First-principles data

(101)-oriented alpha-cristobalite SiO2 with 4.9 Q3 Si-OH surface sites per nm², band of the Si-O stretch of OH bonded to Si (mixed with the bend of OH bonded to Si; motion of the slab's own bonds; 5 modes per cell) at the reacting site before the step O-H* + SiH3(NiPr2) → O-SiH3* + HNiPr2, computational cell 1.6 nm² in area | rev-vdW-DF2 | mean bond distance of the stretching bonds: 1.644 angstrom